DFT results

| crystal | space group | method | 400–700 nm absorption cross section per volume of a sphere in water in the small-particle limit [μm²/μm³] | 700–1350 nm absorption cross section per volume of a sphere in water in the small-particle limit [μm²/μm³] |
|---|---|---|---|---|
| CaLaZn4 | F-43m | r2SCAN | 19 | 2.5 |
| Mg6ZnIn2 | #136 | r2SCAN | 5.7 | 1.6 |
| Mo12NiSi3 | #47 | r2SCAN | 8.7 | 3.3 |
| Hf4AuSi4 | #12 | r2SCAN | 13 | 4.7 |
| La2HfPd9 | P4/mmm | r2SCAN | 8.5 | 3.4 |
| Ti2Pt9Sn | #123 | r2SCAN | 7.0 | 2.8 |
| Rh4Ir3Cu | #12 | r2SCAN | 6.6 | 1.3 |
| Au6ZnBi | #123 | r2SCAN | 19 | 3.0 |
| Cu4AuSi | #74 | r2SCAN | 20 | 2.3 |
| Pd2Au3Sn2 | #12 | r2SCAN | 20 | 3.4 |
| BaScMg4 | #216 | r2SCAN | 15 | 8.8 |
| Ba4IrAuBr2 | #10 | r2SCAN+rVV10 | 13 | 12 |
| ScNb2Ge2 | #127 | r2SCAN | 12 | 4.5 |
| Ag6ZnIn2 | P42/mnm | r2SCAN | 17 | 2.1 |
| Sc3HfRh4 | R-3m | r2SCAN | 20 | 7.4 |
| Sc3OsC3 | #63 | r2SCAN | 12 | 9.7 |